BaCrS2 (P4/nmm, tetragonal) by PBEsol+DMFT → largest long-lived d-shell local moment in the paramagnetic state 3.736 μ_B, maximum equal-time d-shell moment 3.886 μ_B